[r2SCAN+rVV10] bare NiAl(110), surface Al atom (bonded to 6 Ni and 2 Al, and to 2 F of the adsorbate; 0.2 Å above the adsorbate-free surface's top heavy atom) beside reacted XeF2 (split into Xe (with no bond to the surface) and 2 × F (on Al)), coverage 1.08 per nm² (remark: other products may be lower): smallest bond length d(Al–Ni) = 2.58 Å, largest bond length d(Al–Ni) = 2.65 Å, Al–Al bond length = 2.81 Å, substrate–adsorbate bond distance d(Al–F) = 1.87 Å